Computed values

Within SCAN, CGe₃Si₃Sn in No. 38 (+1% uniaxial strain along [010]) is found to have a density of states within about 0.2 eV of the Fermi level of 0.228 states/eV per atom.

CdCuO2 in R3m was studied in MACE-MPA-0 (machine-learned potential) (remark: without LO-TO splitting), where its highest zone-center phonon frequency equals 462 cm-1.